DFT results

Q: What does r²SCAN+rVV10 give for orthorhombic NbI3 [Pmmn]?
A: The largest atomic moment is 0.58 μB, the magnetisation is 0.00 T and the lead of parallel spins over the best other order is -12 meV per magnetic atom.

Q: What does r²SCAN+U+rVV10 give for Rb2LiFeCl6 [P4/mbm]?
A: The formation energy is -1.74 eV/atom.

Task: estimate the r²SCAN result for rhombohedral MgNiO3 [R-3] (NSP calculation).
Answer: volume 9.3 Å³/atom

Task: estimate the r²SCAN result for Mn2CuGe [P4/mmm].
Answer: spin polarisation of a current along its best direction 28 %, largest altermagnetic splitting 1.15 eV, mean altermagnetic splitting 0.294 eV and lead of the best altermagnetic order over the best other 30.7 meV per magnetic atom

Task: estimate the r²SCAN result for hexagonal SrIn2 [P63/mmc].
Answer: shear modulus 32 GPa and Young's modulus 75 GPa

Task: estimate the HSE06 result for orthorhombic KMnHO [Cmce].
Answer: calculated least direct gap 3.14 eV

Task: estimate the r²SCAN result for monoclinic CaPb2IrO6 [P21/c].
Answer: density 8.84 g/cm³, cohesive energy 4.71 eV/atom and states at Fermi level 0.037 per eV per atom

Q: What does r²SCAN+rVV10 give for rhombohedral Na2RhCdIn [R3m]?
A: The volume is 20.2 Å³/atom.

Q: What does r²SCAN+rVV10 give for monoclinic Fe2ZrBr10 [C2/m]?
A: The energy to give off solid Br is 0.52 eV per Br atom and the mass that the first step gives off as Br is 8.0 %.

Q: What does r²SCAN+rVV10 give for PbF4 [P4/nbm]?
A: The magnetic moment is 0.00 μB/atom.

Q: What does r²SCAN+U give for monoclinic BaCoSiO4 [Pm]?
A: The largest atomic moment is 2.42 μB, the magnetisation is 0.00 T and the lead of parallel spins over the best other order is -29.5 meV per magnetic atom.

Q: What does r²SCAN+rVV10 give for tetragonal Cs2TcI5 [P4/mmm]?
A: The density is 4.43 g/cm³, the energy above competing phases is 102 meV/atom and the cohesive energy is 2.90 eV/atom.